Calculated properties

Compound & Symmetry & Functional & E_surf [J m⁻²] \\
\hline
(112̄) Ti₄CO₅ surface & C2/m & r2SCAN & 1.03 \\
(103) ZrTa₂C₃ surface & Immm & r2SCAN & 1.72 \\